LaMgInSn [Pmmm] by r²SCAN -> ΔH_f -0.6 eV/atom
tetragonal Sc₄HfNi₅ [No. 123] by r²SCAN -> ΔH_f -0.5 eV/atom
NbZn7 [Fm-3m] by r²SCAN -> ΔH_f 0.0 eV/atom
rhombohedral Pt₄Au [No. 166] by r²SCAN -> ΔH_f 0.0 eV/atom